Calculated properties

HSE06 (relaxed in HSE06) run on single Cl-for-O substitution in amorphous-phase InGaZnO4, at an O site originally bonded to Zn at 1.97 Å, Ga at 2.01 Å, In at 2.11 Å, In at 2.54 Å (remark: a learned potential made the glass; not checked against measurements; one site in one model; includes a lasting rearrangement of the glass) finished: transition level below conduction band (+1/-1) = -0.76 eV
r2SCAN run on H_i defect in amorphous In-Ga oxide, cation ratio In:Ga = 2:1, 180-atom sample no. 8 (remark: a learned potential made the glass; not checked against measurements; the RPA puts such levels lower in energy) finished: transition level below conduction band (+1/-1, between each charge's most stable site, counting only the hydride at -1) = -1.45 eV
dielectric-dependent range-separated hybrid r2SCAN run on single C-for-B substitution adjacent to adsorbed atomic hydrogen in a monolayer of hexagonal BN in vacuum (remark: the conduction band edge is a weakly bound state; a charge is only barely stable; such values missed their lab check) finished: transition level below conduction band (0/-1) = 0.04 eV
HISS run on interstitial H in amorphous In-Ga-Zn-O with an In:Ga:Zn atomic ratio of 2:3:1, 174-atom sample no. 5 (remark: a learned potential made the glass; not checked against measurements) finished: transition level below conduction band (+1/-1, between each charge's most stable site, counting only the hydride at -1) = -0.54 eV, transition level below conduction band (+1/-1, between each charge's most stable site) = -0.41 eV
r2SCAN run on an O vacancy in amorphous In-Ga oxide (In:Ga = 1:5), 180-atom sample no. 6 (remark: a learned potential made the glass; not checked against measurements; the RPA puts such levels lower in energy; corrected for the glass's own relaxation) finished: transition level below conduction band (+2/0, between each charge's most stable site) = -0.03 eV
HSE06 run on O interstitial defect in amorphous Ga2O3, at a site where it rests at charge 0 as a peroxide ion, with O bonded to Ga at 2.14 Å, Ga at 2.16 Å, and O bonded to Ga at 1.84 Å (remark: a learned potential made the glass; not checked against measurements, and a related check on crystals missed; the RPA puts such levels lower in energy; one site in one model) finished: transition level below conduction band (0/-2) = 1.70 eV
HISS run on interstitial H in amorphous In-Ga-Zn-O with an In:Ga:Zn atomic ratio of 4:2:3, mean over sites (remark: a learned potential made the glass; not checked against measurements) finished: transition level below conduction band (+1/-1, counting only the hydride at -1) = -0.68 eV
r2SCAN run on interstitial H in amorphous In-Ga oxide (In:Ga = 3:1), 180-atom sample no. 3 (remark: a learned potential made the glass; not checked against measurements; the RPA puts such levels lower in energy) finished: transition level below conduction band (+1/-1, between each charge's most stable site, counting only the hydride at -1) = -1.42 eV
r2SCAN run on N on O's site in amorphous In-Ga oxide (In:Ga = 1:2), at an O site originally bonded to Ga at 1.88 Å, Ga at 1.94 Å, Ga at 2.03 Å, Ga at 2.07 Å (remark: a learned potential made the glass; not checked against measurements, and a related check on crystals missed; the RPA puts such levels lower in energy; one site in one model) finished: transition level below conduction band (+1/-1) = 0.87 eV
HISS run on interstitial O in amorphous In-Ga-Zn-O with an In:Ga:Zn atomic ratio of 2:1:2, at a site where it rests at charge 0 as a peroxide ion, with O bonded to Zn at 1.94 Å, Zn at 1.95 Å, and O bonded to Ga at 1.90 Å, Zn at 2.10 Å (remark: a learned potential made the glass; not checked against measurements, and a related check on crystals missed; a single hole may be bound too weakly; one site in one model) finished: transition level below conduction band (0/-1) = 0.43 eV, transition level below conduction band (-1/-2) = 1.82 eV, transition level above valence band (0/-1) = 2.74 eV, transition level above valence band (-1/-2) = 1.35 eV
HISS run on oxygen vacancy in amorphous indium–gallium–zinc oxide (In:Ga:Zn atomic ratio 10:1:1), 177-atom sample no. 4 (remark: a learned potential made the glass; not checked against measurements; the neutral vacancy may ionise in a larger cell) finished: transition level below conduction band (+2/0, between each charge's most stable site) = -0.37 eV
DD-PBE0 run on fluorine substituting for oxygen in amorphous indium gallium zinc oxide (In:Ga:Zn = 4:1:1), mean over sites (remark: a learned potential made the glass; not checked against measurements; some sites trap no further electrons; some of its traps are shallow in r2SCAN, and may ionise in a larger cell) finished: transition level below conduction band (+1/-1) = -0.90 eV
DD-PBE0 run on nitrogen substituting for oxygen in amorphous indium gallium zinc oxide (In:Ga:Zn = 1:2:1), at an O site originally bonded to Ga at 1.84 Å, Zn at 1.92 Å, In at 2.10 Å (remark: a learned potential made the glass; not checked against measurements, and a related check on crystals missed; a single hole may be bound too weakly; one site in one model; includes a lasting rearrangement of the glass) finished: transition level below conduction band (0/-1) = 0.97 eV, transition level above valence band (0/-1) = 2.91 eV
HSE06 (relaxed in HSE06) run on H_i defect in amorphous In-Zn oxide, cation ratio In:Zn = 5:1, mean over sites (remark: a learned potential made the glass; not checked against measurements; the RPA puts such levels lower in energy) finished: transition level below conduction band (+1/-1, counting only the hydride at -1) = -1.36 eV
HISS run on interstitial O in amorphous In-Ga-Zn-O with an In:Ga:Zn atomic ratio of 1:4:1, at a site where it rests at charge 0 as a peroxide ion, with O bonded to In at 2.19 Å, In at 2.19 Å, and O bonded to Ga at 1.87 Å, In at 2.27 Å (remark: a learned potential made the glass; not checked against measurements, and a related check on crystals missed; one site in one model; includes a lasting rearrangement of the glass) finished: transition level below conduction band (0/-2) = 1.77 eV, transition level above valence band (0/-2) = 1.98 eV
HSE06 (relaxed in HSE06) run on interstitial H in amorphous In-Zn oxide (In:Zn = 2:1), 168-atom sample no. 6 (remark: a learned potential made the glass; not checked against measurements; the RPA puts such levels lower in energy) finished: transition level below conduction band (+1/-1, between each charge's most stable site, counting only the hydride at -1) = -1.20 eV, transition level below conduction band (+1/-1, between each charge's most stable site) = -0.84 eV
DD-PBE0 run on nitrogen substituting for oxygen in amorphous indium gallium zinc oxide (In:Ga:Zn = 2:2:1), at an O site originally bonded to Ga at 1.89 Å, In at 2.08 Å, In at 2.09 Å (remark: a learned potential made the glass; not checked against measurements, and a related check on crystals missed; a single hole may be bound too weakly; one site in one model) finished: transition level below conduction band (+1/0) = 0.44 eV, transition level below conduction band (0/-1) = 1.53 eV, transition level above valence band (+1/0) = 3.13 eV, transition level above valence band (0/-1) = 2.04 eV
HSE06 run on nitrogen substituting for oxygen in amorphous indium gallium zinc oxide (In:Ga:Zn = 3:1:1), at an O site originally bonded to Zn at 1.91 Å, Zn at 1.94 Å, In at 2.10 Å (remark: a learned potential made the glass; not checked against measurements, and a related check on crystals missed; a single hole may be bound too weakly; one site in one model; may include the glass's own relaxation; includes a lasting rearrangement of the glass) finished: transition level below conduction band (+1/0) = 1.04 eV, transition level above valence band (+1/0) = 1.18 eV
r2SCAN run on nitrogen substituting for oxygen in amorphous indium gallium zinc oxide (In:Ga:Zn = 2:1:1), at an O site originally bonded to Ga at 1.87 Å, In at 2.10 Å, In at 2.25 Å (remark: a learned potential made the glass; not checked against measurements, and a related check on crystals missed; the RPA puts such levels lower in energy; one site in one model) finished: transition level below conduction band (+1/-1) = 0.46 eV
HSE06 run on an interstitial O2 molecule in amorphous In-Zn oxide (In:Zn = 1:5), at a site beside a void where it rests at charge 0 as a triplet O2 molecule, with O bonded to Zn at 2.27 Å, and O bonded to Zn at 2.34 Å, Zn at 2.50 Å (remark: a learned potential made the glass; not checked against measurements, and a related check on crystals missed; one site in one model) finished: transition level below conduction band (0/-2) = 0.76 eV, transition level below conduction band (0/-1) = 1.27 eV, transition level below conduction band (-1/-2) = 0.25 eV
DD-PBE0 run on substitutional N on the O site in amorphous Ga-Zn-O (Ga:Zn = 2:1), at an O site originally bonded to Ga at 1.85 Å, Ga at 1.92 Å, Zn at 2.20 Å, Zn at 2.24 Å (remark: a learned potential made the glass; not checked against measurements, and a related check on crystals missed; a single hole may be bound too weakly; one site in one model; may include the glass's own relaxation) finished: transition level below conduction band (+1/0) = 2.19 eV, transition level below conduction band (0/-1) = 1.90 eV, transition level above valence band (+1/0) = 2.43 eV, transition level above valence band (0/-1) = 2.72 eV
r2SCAN run on interstitial O in amorphous In-Ga-Zn-O with an In:Ga:Zn atomic ratio of 1:3:6, at a site where it rests at charge 0 as a peroxide ion, with O bonded to Ga at 1.92 Å, Zn at 2.23 Å, and O bonded to Ga at 1.92 Å, Ga at 1.94 Å (remark: a learned potential made the glass; not checked against measurements, and a related check on crystals missed; the RPA puts such levels lower in energy; one site in one model) finished: transition level below conduction band (0/-2) = 1.10 eV
r2SCAN run on oxygen vacancy (V_O) in a-In2O3, 180-atom sample no. 2 (remark: a learned potential made the glass; not checked against measurements; the RPA puts such levels lower in energy; the neutral vacancy may ionise in a larger cell) finished: transition level below conduction band (+2/0, between each charge's most stable site) = -0.73 eV
HSE06 run on (O2)_i in amorphous In–Ga–Zn–O (In:Ga:Zn = 2:1:3), at a site beside a void where it rests at charge 0 as a triplet O2 molecule, with O bonded to Zn at 2.39 Å, and O bonded to Zn at 2.20 Å, Zn at 2.35 Å (remark: a learned potential made the glass; not checked against measurements, and a related check on crystals missed; one site in one model) finished: transition level below conduction band (0/-2) = 0.69 eV, transition level below conduction band (0/-1) = 0.66 eV, transition level below conduction band (-1/-2) = 0.73 eV